Calculated properties

PET-MAD (a learned potential) run on Pt migration along Si⁴⁺-O-Si⁴⁺ in amorphous SiO2 (model A, across site 4, Si-O-Si angle 124°) finished: energy change in the hop = 0.582 eV, migration barrier = 0.582 eV
PET-MAD (a learned potential) run on Si hopping along O-Si⁴⁺-O at a Si(110)/SiO2 interface, model D (around 7: Si-O-Si 127° and 159°) at -3.0% strain finished: energy change in the hop = 1.24 eV, migration barrier = 1.24 eV
PET-MAD (a learned potential) run on O hopping along Si⁰-Si¹⁺-O at a Si(001)/SiO2 interface, model A (entry 29: Si-Si 2.37 Å, Si-O-Si 141°) finished: energy change in the hop = 4.61 eV, migration barrier = 5.03 eV
PET-MAD (a learned potential) run on Ga jump across site 5 (∠Si–O–Si = 134°) along Si³⁺–O–Si⁴⁺ in model A of the Si(001)–SiO2 interface finished: energy change in the hop = 3.15 eV, migration barrier = 3.25 eV
HSE06 (VASP, on relaxed structures) run on Si jump along the B–Si(III)–O linkage at the Si(001)–SiO2 interface (B on the Si(0) site, model A, entry no. 25, Si–Si distance of 2.34 Å, Si–O–Si angle of 140°) finished: energy change in the hop = -0.742 eV, migration barrier = 0.97 eV
PET-MAD (a learned potential) run on Be diffusion along the Si³⁺-Si³⁺-O path at the Si(001)/SiO2 interface (model B, entry 1, Si-Si bond length 2.26 Å, Si-O-Si bond angle 123°) under +1.4% strain finished: energy change in the hop = 0.157 eV, migration barrier = 0.94 eV
r²SCAN (VASP, on a learned potential's structure) run on hop of sulfur along Si(III)-O-Si(IV) at the interface between silicon (110) and SiO2 (structural model C, across site 32 with a bond angle of 155° at O) finished: energy change in the hop = -0.481 eV, migration barrier = 0.306 eV
HSE06 (CP2K, on relaxed structures) run on B diffusion step along O-Si⁴⁺-O (site 63, θ(Si-O-Si) = 127°, 147°) in an amorphous SiO2 network with a V_O defect finished: energy change in the hop = -1.92 eV, migration barrier = 0.594 eV